First-principles data

Q: What does PBEsol on r2SCAN+rVV10 geometries give for a free-standing (110) film of 5 cation layers cut from polar orthorhombic (Pmn21) HfO2 (indexed on a 3.4 × 5.1 × 3.8 Å cell, with 2 × (O replaced by NH) on each face per 47 Å² cell) (remark: not checked against measurements)?
A: The surface formation energy (mean of both faces, relative to the crystal and free NH3 and H2O at 0 K) is 2.0 J m-2, the E − E_ref (ref.: bulk monoclinic P21/c with isolated NH3 and H2O at 0 K) is 693.5 meV per cation, the parent-crystal ΔE vs. bulk monoclinic (P21/c) is 115.1 meV per cation and the ΔE per O → NH substitution vs. the bare slab (NH3 in, H2O out, negative if favorable) is 0.946 eV.